{"formula": "cubic Fe5Al3", "sg": "Im-3m", "xc": "PBEsol", "mean atomic volume [Å3/atom]": 11.2}